Computed values

PET-OMAD-S (machine-learned potential) run on AuKS [No. 63] finished: modulus of rigidity (Hill average) = 6.79 GPa, aggregate Young's modulus Y (VRH) = 17.74 GPa, Poisson's ratio ν_H in the Hill approximation = 0.306, speed of sound (longitudinal, polycrystalline) = 2.101 km s⁻¹, aggregate shear-wave velocity V_S = 1.110 km s⁻¹, Debye temperature (elastic) = 123.3 K
SevenNet-l3i5 (machine-learned potential) run on Sn2Cu2Y2Se5S [No. 1] finished: modulus of rigidity (Hill average) = 16.35 GPa, aggregate Young's modulus Y (VRH) = 42.05 GPa, ω_max(Γ) of the simulation cell = 251.2 cm-1, mixing enthalpy with respect to Ama2 YCuSnS3 and Ama2 YCuSnSe3 = -1.664 meV per atom, Poisson's ratio ν_H in the Hill approximation = 0.285, speed of sound (longitudinal, polycrystalline) = 3.143 km s⁻¹
MACE-MPA-0 (machine-learned potential) run on Ag2MgSr [No. 166] finished: modulus of rigidity (Hill average) = 16.73 GPa, aggregate Young's modulus Y (VRH) = 42.13 GPa, elastic stiffness constant C11 = 67.16 GPa, elastic stiffness constant C12 = 26.20 GPa, elastic stiffness constant C13 = 14.63 GPa, elastic stiffness constant C33 = 35.21 GPa
DFT-PBEsol run on Cu2InGaTe4 [I-42m] finished: modulus of rigidity (Hill average) = 22.84 GPa, aggregate Young's modulus Y (VRH) = 59.99 GPa, elastic stiffness constant C11 = 72.77 GPa, elastic stiffness constant C12 = 43.55 GPa, elastic stiffness constant C13 = 43.91 GPa, elastic stiffness constant C33 = 72.73 GPa